[DFT-r2SCAN] Ba2Nb2O7 [Cmc21], (130) surface, ending in O over O and Ba: surface formation energy = 0.89 J m-2
[DFT-r2SCAN] Co₅Si [Pmmn], (010)-oriented surface, terminated by a half layer of CoSi, with 2 Co beneath: surface formation energy = 2.25 J m-2
[DFT-r2SCAN] Sn₃PtLa [Cmmm], (001)-oriented surface, terminated by a half layer of LaSn, with PtSn₂ beneath: surface formation energy = 1.03 J m-2
[r2SCAN+rVV10] PtNiF₂ [R3̄m], (011̄11)-oriented surface, terminated by a half layer of Pt, with F beneath: surface formation energy = 0.30 J m-2